Simulation summary

## H_i near the a-La2O3/a-SiO2 interface, 1.6 Å from interface 1 in a-La2O3, coordinated by 1 La and 1 O in the +1 charge state and by 3 La in the -1 charge state
hybrid DFT (HSE06) results
remark: one site in one model; the H stays a proton, with its electrons on the stack's own atoms; this method missed its lab check
one third of the trace of the 139La hyperfine tensor A, atom with the most spin, charge state 0: 326.5 MHz